* Ga2ZnS4 (space group P-3m1), cell parameters taken from ZnIn2S4: r²SCAN+D3(BJ) hole mass (harmonic mean over directions) 0.539 m_e
* Au2Rb5KBr4 (space group C2/m): PBEsol formation energy -1.25 eV per atom
* Fe2Mn (space group Fmmm), ε_biax = -0.8% in the (001) plane: LDA (VWN) density of states within about 0.2 eV of the Fermi level 1.245 states/eV per atom, mean Fermi velocity 3.078 10⁵ m/s, spin polarisation near the Fermi level 35.36 %, largest spin moment on one atom 2.001 μB
* SnRe3S4Te4 (space group R3m): MACE-MPA-0 (machine-learned potential) lowest optical phonon at the zone centre (negative if imaginary) 39.17 cm⁻¹
* C22H12S2 (space group P21), pressurized to 4 GPa: HSE06+D3(BJ) theoretical smallest direct gap 1.869 eV, hole mass (harmonic mean over directions) 1.720 m_e
* MgCd3ZnS3Se2 (space group P1), P1 order with 45% unlike pairs: WC (remark: doubtful: it includes the strain energy of another functional's geometry) energy relative to the Cm order with 37% unlike pairs -6.829 meV/atom
* C18H10F3NO6S4 (space group P-1): rVV10 (remark: without LO-TO splitting) highest zone-center phonon frequency 3128 cm⁻¹
* PaRu2In (space group Fm-3m), -0.8% biaxial strain in the (001) plane: PET-MAD-S 1.6 (machine-learned potential) volume 18.0 Å³ per atom